compound, space group, case, method, remark, result
FeOCl-type TiNBr, -, "antisite N on the Br sublattice, in equilibrium with the host's decomposition products", r2SCAN+rVV10 with HSE06 band edges, further charges may be stable, "E_f(q = +1, EF = E_VBM) 2.62 eV; E_f(q = 0, EF = E_VBM) 3.80 eV; E_f(q = -2, EF = E_VBM) 5.36 eV"
rhombohedral CdGa4As4Se, R3m, "F incorporated on the Se sublattice, optimal growth conditions for forming the defect", r2SCAN with HSE06 band edges, further charges may be stable, "E_f(q = +1, EF = E_VBM) -0.04 eV; E_f(q = 0, EF = E_VBM) 0.73 eV; E_f(q = -1, EF = E_VBM) 1.34 eV"